First-principles data

Rb2FeI2Br2 [P2]; r2SCAN+U; theoretical least direct gap 2.74 eV
KNi3CoO8 [R-3m], non-spin-polarized; r2SCAN; formation energy -1.2 eV per atom
GeHF3 [R3m]; rev-vdW-DF2; theoretical least direct gap 6.69 eV
niobium tetraiodide (NbI4) [Cmc21]; r2SCAN+rVV10; volume 36 Å³ per atom
YSBr [Pmmn]; r2SCAN+D4; energy to give off solid Br 2.24 eV per Br atom; mass that the first step gives off as Br 19.9 %
Ag2Se [P63/m]; r2SCAN; formation energy -0.1 eV per atom [experiment: Ag2Se (α (naumannite), P212121): formation enthalpy = -42.73 kJ/mol (solid-state EMF cell)]
LiFeF4 [I-4]; r2SCAN+U; density 1.59 g/cm³
LaPaO4 [R-3m]; r2SCAN; volume 14 Å³ per atom
LiTlHgTe2 [I-4m2]; HSEsol; theoretical least direct gap 1.60 eV; density 7.70 g/cm³; energy above competing phases 21 meV/atom
CaLaCu2O4 [I-42m]; PBE; formation energy -2.0 eV per atom
CsLi2Br3 [Immm]; r2SCAN+rVV10; net magnetic moment 0.0 μB per atom
Cs3CoFe3O8 [P1]; r2SCAN+U; net magnetic moment 0.0 μB per atom
MgCu2-type SrAl2; r2SCAN; volume 23 Å³ per atom
hafnium dodecaboride (HfB12) [Fm-3m]; PBE; net magnetic moment 0.0 μB per atom
Rb2CrTiCl6 [C2]; r2SCAN+U+rVV10; volume 26 Å³ per atom
Rb2CuTaS4 [Fddd]; HSE06; theoretical least direct gap 3.32 eV